* YRhTe [F-43m]: PBEsol calculated Eg 0.3 eV
* Cu6As2PS7 [P1], close pair: r2SCAN average DOS within approximately ±0.4 eV of the Fermi level 0.290 states/eV per atom
* SnGe9Si6 [R3m], neutral Si vacancy (site 1 of 6), 48-atom cell, from the pure elements: MACE-MPA-0 (machine-learned potential) E_f 2.0 eV
* Ba2Ag2S2Se [C2/m], (001) facet, 11.9 Å film: rev-vdW-DF2 calculated Eg 1.2 eV
* Ta2AlC MAX phase [P63/mmc]: HSEsol+SOC average DOS within approximately ±0.2 eV of the Fermi level 0.305 states/eV per atom
* Mg2NbIr [F-43m], (110) facet, 9.0 Å film: r2SCAN+rVV10 (remark: doubtful: it includes the strain energy of another functional's geometry) γ_surf 1.9 J/m^2
* silver tricyanomethanide [Ima2]: HSE06+D3(BJ) calculated Eg 4.7 eV
* Nb2Co3Cu [R-3m], neutral antisite Co on the Nb sublattice (Co(Nb)), 24-atom cell: r2SCAN (remark: doubtful: the cells may be in different spin or electronic states, so their differences needn't come from the stated change) average DOS within approximately ±0.4 eV of the Fermi level 0.907 states/eV per atom, total magnetization of the cell 22.92 μ_B
* Mg4Rh8AlSi3 [Pm-3m]: r2SCAN average DOS within approximately ±0.4 eV of the Fermi level 0.217 states/eV per atom, MgRh2Si–MgRh2Al mixing energy (Fm-3m endmembers as reference) -27.31 meV/atom
* YbCdGe [P31m], neutral antisite Yb on the Cd sublattice (Yb(Cd)), 27-atom cell, from the pure elements: PBEsol (remark: doubtful) E_f -0.1 eV
* Y2Ag2MgGa2 [C2/m]: SG4 E_form -0.4 eV/atom
* Cr3Si-type V3Ni, Ti substituting for Ni (Ti(Ni)), 1 in 8: r2SCAN lattice parameter a 4.667 Å, average distance from the dopant site to its 12 nearest neighbors 2.647 Å, relative change in volume per atom 1.709 %
* YSi3 [I4/mmm]: PBEsol average DOS within approximately ±0.4 eV of the Fermi level 0.369 states/eV per atom
* HfTi3Ir2Al16 [I4mm]: PBEsol+D3(BJ)-ATM cell volume per atom 16 Å^3/atom
* modified-fluorite ruthenium dioxide, As substituting for O (As(O)), 1 in 16: SevenNet-0 (machine-learned potential) substitution energy E_sub 4.2 eV
* KTlO2 [R-3m], In substituting for Tl (In(Tl)), 1 in 13: PBEsol substitution energy E_sub -2.1 eV
* Ni4S [P-42_1c]: r2SCAN lattice parameter a 4.647 Å, c 5.045 Å, density ρ 8.135 g/cm³, avg. NN distance rNN 2.168 Å, shortest interatomic contact 2.168 Å
* In2AlSb3 [Cmc2_1], (010) facet, 9.1 Å film: PBEsol γ_surf 0.4 J/m^2
* ZrIBr [Cm]: r2SCAN+D3(BJ) (remark: doubtful: two programs disagree under rVV10) lattice parameter a 15.02 Å
* ThAu2In, (110) surface slab, about 12 Å thick, with Hg for the outermost Au: PBEsol avg. NN distance rNN 3.009 Å, vertical height h between the lowest and highest atoms 10.88 Å, distance from a substituted site to the nearest host atom in the film 3.052 Å
* titanium trialuminide [I4/mmm], Hg substituting for Al (Hg(Al)) (site 1 of 5), 4.17% Hg: r2SCAN+SOC average DOS within approximately ±0.4 eV of the Fermi level 0.392 states/eV per atom
* SnHg3Se4 [Pmn2_1], (010) facet, 15.0 Å film: SCAN+rVV10 valence band maximum below the vacuum level 4.9 eV
* Sr3Ir4Sn4 [I-42m], neutral H interstitial defect (H(i)), 33-atom cell, from the pure elements: PBEsol E_f -0.2 eV
* AlB2As3 [I-4m2], (100) facet, 3.5 Å film: r2SCAN electron affinity χ 3.9 eV